Simulation summary

According to DD-PBE0 on HSE06 geometries, the Fe_Ge defect in rutile germanium dioxide [P4₂/mnm, #136] (charge -1, spin 5/2, about D2h symmetry, nucleus: Ge with 6 O at 1.85 to 1.93 Å, 3.42 Å from the atom with the most spin, mean of 4 alike) has a CQ(⁷³Ge) of 11.7 MHz and a N↑ − N↓ in the atom's Voronoi cell of 0.003 electrons.